ordered Zr₀.₂₅Ti₀.₇₅Se₂ (R3̄m); r2SCAN-L; calculated band gap 0.00 eV